{"formula": "AgCuHgSnTe4", "sg": "I-4", "case": "at 300 K", "xc": "r²SCAN+rVV10", "median mean free path of heat carriers [nm]": 100, "median speed of heat-carrying phonons [km s⁻¹]": 1.5, "median τ of heat-carrying phonons [ps]": 61}
{"formula": "Bi2SeS2", "sg": "Immm", "xc": "r²SCAN + SOC", "remark": "The undoped crystal's own electrons and holes change the coefficient by 10 μV/K or more up to 10¹⁹ per cm³ at 600 K and up to 10²⁰ at 900 K, and the second set's often at heavier doping and lower temperature too. Those values, of which some even have their sign reversed, hang on the gap, and on giving electrons and holes the same relaxation time. r2SCAN usually makes a gap too narrow. HSE06 gives these bands a gap of 0.41 eV", "intrinsic conductivity normalised by the relaxation time τ at room temperature [×10¹⁸ per Ω m s]": 0.0050, "intrinsic conductivity normalised by the relaxation time τ at 600 K [×10¹⁸ per Ω m s]": 0.36, "intrinsic conductivity normalised by the relaxation time τ at 900 K [×10¹⁸ per Ω m s]": 1.9}
{"formula": "rhombohedral RbDyO2", "sg": "R-3m", "case": "at T = 300 K", "xc": "r²SCAN", "median mean free path of heat carriers [nm]": 19, "median speed of heat-carrying phonons [km s⁻¹]": 2.4, "median τ of heat-carrying phonons [ps]": 8.7}
{"formula": "trigonal La2O2Se (lanthanum oxyselenide)", "sg": "P-3m1", "xc": "r²SCAN", "frequency of the highest polar LO mode [cm^-1]": 524}
{"formula": "rhombohedral Ca4NiO6", "sg": "R-3c", "xc": "r²SCAN+U", "dω/dP of the highest-frequency phonon [cm-1/GPa]": 4.8, "Grueneisen coefficient of the highest-lying vibrational mode": 1.03, "minimum mode Grüneisen parameter γ_min (ω ≥ 50 cm-1)": 0.8, "bulk modulus B [GPa]": 124}
{"formula": "In3AlSb4", "sg": "P-43m", "case": "at 600 K", "xc": "r²SCAN+rVV10", "phonon thermal conductivity [W/mK]": 5.0, "isotopically pure κph [W/mK]": 5.0, "κph with boundary scattering for 100 nm grains [W/mK]": 2.6, "thermal diffusivity due to phonons [mm²/s]": 4.1, "constant-volume volumetric heat capacity ρc_v [MJ/(m³ K)]": 1.23, "anharmonic linewidth/frequency (heat-capacity-weighted, %)": 1.9}
{"formula": "triclinic Ba4Co3NbO12", "sg": "P1", "xc": "r²SCAN+U", "magnetic moment per atom [μ_B/atom]": 0.0}
{"formula": "orthorhombic MgScRhO4", "sg": "Imma", "case": "holes", "xc": "r²SCAN + SOC", "Seebeck coefficient at room temperature and a carrier concentration of 1e+18 cm⁻³ [μV/K]": 575, "Seebeck coefficient at room temperature and a carrier concentration of 1e+19 cm⁻³ [μV/K]": 377, "Seebeck coefficient at room temperature and a carrier concentration of 1e+20 cm⁻³ [μV/K]": 190, "Seebeck coefficient at room temperature and a carrier concentration of 1e+21 cm⁻³ [μV/K]": 66}
{"formula": "orthorhombic zinc tin nitride", "sg": "Pna2_1", "xc": "r²SCAN", "frequency of the highest polar LO mode [cm^-1]": 694}
{"formula": "YMoB4", "sg": "Pbam", "case": "at 600 K", "xc": "r²SCAN", "median mean free path of heat carriers [nm]": 79, "median speed of heat-carrying phonons [km s⁻¹]": 5.0, "median τ of heat-carrying phonons [ps]": 16}
{"formula": "monoclinic SrTeO3 (strontium tellurite)", "sg": "P2_1/c", "xc": "r²SCAN", "static dielectric constant ε0": 9}
{"formula": "monoclinic RhV3O9", "sg": "C2/c", "case": "holes", "xc": "r²SCAN + SOC", "remark": "The undoped crystal's own electrons and holes change the coefficient by 10 μV/K or more up to 10¹⁹ per cm³ at 900 K, and the second set's often at heavier doping and lower temperature too. Those values, of which some even have their sign reversed, hang on the gap, and on giving electrons and holes the same relaxation time. r2SCAN usually makes a gap too narrow. HSE06 gives these bands a gap of 2.19 eV", "Seebeck coefficient at 900 K and a carrier concentration of 1e+18 cm⁻³ [μV/K]": -227, "Seebeck coefficient at 900 K and a carrier concentration of 1e+19 cm⁻³ [μV/K]": 450, "Seebeck coefficient at 900 K and a carrier concentration of 1e+20 cm⁻³ [μV/K]": 373, "Seebeck coefficient at 900 K and a carrier concentration of 1e+21 cm⁻³ [μV/K]": 172}
{"formula": "MoO2", "sg": "Fm-3m", "xc": "r²SCAN+U", "maximum phonon wavenumber [cm^-1]": 697, "frequency of the highest longitudinal optical (LO) mode at the Γ point [cm^-1]": 633, "centroid of the phonon DOS [cm^-1]": 424, "Debye temperature θD from the average phonon frequency [K]": 814, "largest phonon DOS gap [cm^-1]": 0, "zero-point vibrational energy [meV/atom]": 78.9}
{"formula": "orthorhombic GaAlP2S8", "sg": "P222", "xc": "r²SCAN and r²SCAN+rVV10", "remark": "signs depend on the cell's orientation", "ionic contribution to the electro-optic coefficient r52 [pm/V]": 0.15, "ionic contribution to the electro-optic coefficient r41 [pm/V]": 0.00, "ionic contribution to the electro-optic coefficient r63 [pm/V]": -0.17}
{"formula": "orthorhombic SrFe2OS2", "sg": "Pmmn", "xc": "r²SCAN", "O a-axis RMS displacement at 298 K [angstrom]": 0.104, "O rms displacement from equilibrium along b, ⟨u_b²⟩^(1/2), at 298 K [angstrom]": 0.090, "rms thermal displacement of O atoms parallel to c at 298 K [angstrom]": 0.106, "S a-axis RMS displacement at 298 K [angstrom]": 0.092, "S rms displacement from equilibrium along b, ⟨u_b²⟩^(1/2), at 298 K [angstrom]": 0.099, "rms thermal displacement of S atoms parallel to c at 298 K [angstrom]": 0.094}
{"formula": "tetragonal AlVO4 (aluminium vanadate)", "sg": "I-4", "xc": "r²SCAN", "Al-projected ⟨ωph⟩ [cm^-1]": 473, "V-projected ⟨ωph⟩ [cm^-1]": 442, "O-projected ⟨ωph⟩ [cm^-1]": 444}
{"formula": "monoclinic BiRuSe", "sg": "P2_1/c", "case": "holes", "xc": "HSE06 + SOC", "highest power factor normalised by the relaxation time at room temperature [×10¹⁰ W/(m K² s)]": 13, "highest power factor normalised by the relaxation time at 600 K [×10¹⁰ W/(m K² s)]": 34, "highest power factor normalised by the relaxation time at 900 K [×10¹⁰ W/(m K² s)]": 46}
{"formula": "orthorhombic BaY2S4", "sg": "Cmcm", "case": "at T = 600 K", "xc": "r²SCAN+rVV10", "phonon thermal conductivity [W/mK]": 1.6, "isotopically pure κph [W/mK]": 1.6, "κph with boundary scattering for 100 nm grains [W/mK]": 1.3, "thermal diffusivity due to phonons [mm²/s]": 1.0, "constant-volume volumetric heat capacity ρc_v [MJ/(m³ K)]": 1.59, "anharmonic linewidth/frequency (heat-capacity-weighted, %)": 3.5}
{"formula": "monoclinic VP2O7", "sg": "P2_1", "case": "at T = 300 K", "xc": "r²SCAN+U", "phonon frequency below which 50% of the heat is carried for a grain size of 100 nm [cm^-1]": 93, "phonon frequency below which 90% of the heat is carried for a grain size of 100 nm [cm^-1]": 308}
{"formula": "rhombohedral CaMgIn4S8", "sg": "R3m", "case": "CB electrons", "xc": "HSE06 + SOC", "Seebeck coefficient at 600 K and a carrier concentration of 1e+18 cm⁻³ [μV/K]": -342, "Seebeck coefficient at 600 K and a carrier concentration of 1e+19 cm⁻³ [μV/K]": -161, "Seebeck coefficient at 600 K and a carrier concentration of 1e+20 cm⁻³ [μV/K]": -49}
{"formula": "monoclinic Er(SeO3)F", "sg": "P2_1/c", "case": "at T = 300 K", "xc": "r²SCAN", "a-axis phonon thermal conductivity κph [W/mK]": 3.4, "κL,b [W/mK]": 2.6, "lattice thermal conductivity κl in the c direction [W/mK]": 2.6}
{"formula": "hexagonal LaCuIn", "sg": "P-62m", "xc": "r²SCAN", "plasma energy ħω_p along a [eV]": 2.2, "plasma energy along the c axis [eV]": 3.2}
{"formula": "tetragonal Mg2TeS", "sg": "I-42d", "case": "holes", "xc": "r²SCAN + SOC", "Seebeck coefficient at 600 K and a carrier concentration of 1e+18 cm⁻³ [μV/K]": 770, "Seebeck coefficient at 600 K and a carrier concentration of 1e+19 cm⁻³ [μV/K]": 572, "Seebeck coefficient at 600 K and a carrier concentration of 1e+20 cm⁻³ [μV/K]": 375, "Seebeck coefficient at 600 K and a carrier concentration of 1e+21 cm⁻³ [μV/K]": 188}
{"formula": "monoclinic CoGeS", "sg": "P2_1/c", "xc": "HSE06 + SOC", "intrinsic Seebeck coefficient at room temperature with DOS scattering [μV/K]": 632, "intrinsic Seebeck coefficient at 600 K with DOS scattering [μV/K]": 333, "intrinsic Seebeck coefficient at 900 K with DOS scattering [μV/K]": 232}